Simulation summary

[DFT (PBEsol)] nickel gallium vanadium selenide Ni3GaVSe8 [R3m, No. 160], same cell size and shape as Mn3GaVSe8: mean distance to the nearest neighbour = 2.367 Å, mean distance from the Ni site to its 6 nearest neighbours = 2.435 Å
[DFT (PBEsol)] Ag2CrS2F [P-3m1], spins up-up-down-down: net magnetic moment = 0.00 μB per atom
[rev-vdW-DF2] simple cubic As: density of states within about 0.4 eV of the Fermi level = 0.340 states/eV per atom, shear modulus (Hill average) = 28.14 GPa, Young's modulus (Hill average) = 75.60 GPa, Poisson's ratio (Hill average) = 0.343 [expt.: As (R-3m): Young's modulus = 75.8 GPa]
[DFT (PBEsol)] InSbF6 [C2/m], +3% uniaxial strain along [100] (remark: doubtful): hole mass (harmonic mean over directions) = 1.154 m_e